Computed values

RPBE ΔSCF on r2SCAN+rVV10 geometries run on clean (100) surface of copper, surface Cu atom (bonded to 8 Cu, and to F of the adsorbate; 0.1 Å above the adsorbate-free surface's top heavy atom; one of 2 alike) beside adsorbed atomic F, surface concentration Γ = 0.99 nm⁻² (remark: its lab check passed, but had no case like this) finished: core-level Cu 2p3/2 binding energy (from the Fermi level, calibrated to one measured line) = 932.17 eV, core-level Cu 2p3/2 binding-energy shift (relative to the substrate's own line) = -0.64 eV